Computed values

Compound; Symmetry; Functional; Result
C₈H₆Br₂O₄; P2₁/c, No. 14; r2SCAN+rVV10; "field gradient Vzz (Br) 78.3 ×10²¹ V/m²; field gradient's asymmetry (Br) 0.16; quadrupole coupling size (Br) 584 MHz; highest NQR line (Br) 293 MHz"
Co₂Ba₂FrF₉; R3m, No. 160; r2SCAN+U; "field gradient Vzz (Fr) 10.4 ×10²¹ V/m²; field gradient's asymmetry (Fr) 0.00"
PdLa₄Te₃; P2/c, No. 13; r2SCAN+rVV10; "field gradient Vzz (Pd) 12.7 ×10²¹ V/m²; field gradient's asymmetry (Pd) 0.06; quadrupole coupling size (Pd) 203 MHz; highest NQR line (Pd) 60.8 MHz"
Ti2FeNiIr2In2; P-4m2; r²SCAN; "field gradient Vzz (Ni) 0.36 ×10²¹ V/m²; field gradient's asymmetry (Ni) 0.00; quadrupole coupling size (Ni) 1.41 MHz; highest NQR line (Ni) 0.704 MHz; field gradient Vzz (In) -1.82 ×10²¹ V/m²; field gradient's asymmetry (In) 0.93"
PuLaNI₂Br; C2/m, No. 12; r2SCAN+rVV10; "field gradient Vzz (La) -8.26 ×10²¹ V/m²; field gradient's asymmetry (La) 0.97; quadrupole coupling size (La) 41.2 MHz; highest NQR line (La) 7.93 MHz; field gradient Vzz (N) 2.03 ×10²¹ V/m²; field gradient's asymmetry (N) 0.86"
IrLaCN; P4/nmm, No. 129; r²SCAN; "field gradient Vzz (N) 1.95 ×10²¹ V/m²; field gradient's asymmetry (N) 0.00; quadrupole coupling size (N) 0.966 MHz; highest NQR line (N) 0.725 MHz"
Ni₃Ca₂Sr₂C₅; C2/m, No. 12; r²SCAN; "field gradient Vzz (Sr) -10.8 ×10²¹ V/m²; field gradient's asymmetry (Sr) 0.36; quadrupole coupling size (Sr) 79.5 MHz; highest NQR line (Sr) 13.1 MHz; field gradient Vzz (Ca) 2.90 ×10²¹ V/m²; field gradient's asymmetry (Ca) 0.36"
Mg2CoRuGe2; Ibam; r²SCAN; "field gradient Vzz (Mg) -1.13 ×10²¹ V/m²; field gradient's asymmetry (Mg) 0.14; quadrupole coupling size (Mg) 5.46 MHz; highest NQR line (Mg) 1.63 MHz; field gradient Vzz (Co) 2.42 ×10²¹ V/m²; field gradient's asymmetry (Co) 0.09"
CuKP₂O₆; C2/c, No. 15; r²SCAN; "field gradient Vzz (K) -1.37 ×10²¹ V/m²; field gradient's asymmetry (K) 0.02; quadrupole coupling size (K) 2.00 MHz; highest NQR line (K) 1.00 MHz; field gradient Vzz (Cu) -9.04 ×10²¹ V/m²; field gradient's asymmetry (Cu) 0.18"
NiCuTe₂; P4̄m2, No. 115; r2SCAN+rVV10; "field gradient Vzz (Cu) 1.58 ×10²¹ V/m²; field gradient's asymmetry (Cu) 0.00; quadrupole coupling size (Cu) 8.41 MHz; highest NQR line (Cu) 4.21 MHz; field gradient Vzz (Ni) 2.85 ×10²¹ V/m²; field gradient's asymmetry (Ni) 0.00"
(PCl4)(ICl2); P-421m; r2SCAN+rVV10; "field gradient Vzz (P) 0.084 ×10²¹ V/m²; field gradient's asymmetry (P) 0.00; field gradient Vzz (I) 177 ×10²¹ V/m²; field gradient's asymmetry (I) 0.01; quadrupole coupling size (I) 2946 MHz; highest NQR line (I) 884 MHz"
C₁₄H₃₂Br₆P₂Se; P1̄, No. 2; r2SCAN+rVV10; "field gradient Vzz (P) 10.5 ×10²¹ V/m²; field gradient's asymmetry (P) 0.29; field gradient Vzz (Se) -101 ×10²¹ V/m²; field gradient's asymmetry (Se) 0.04"